Simulation summary

| formula | system | method | remark | Arrhenius activation energy of the reaction from the adsorbed state (250 °C) [eV] | log10 of the rate constant of the reaction from the adsorbed state in s⁻¹ (250 °C) |
|---|---|---|---|---|---|
| TiN(111), with a full layer of O in the places of the next N, and H on one O in three, carrying the product of O-H* + MoO2Cl2 → O-MoO2Cl* + HCl | reaction MoO2Cl* + H2 → MoHO2* + HCl, cell footprint 0.93 nm², gas pressure set to 10 Pa | transition-state theory on rev-vdW-DF2//r2SCAN+rVV10 | not checked against measurements; a structure isn't fully relaxed; includes a surface proton's move; with estimated vibrations | 1.40 | -1.7 |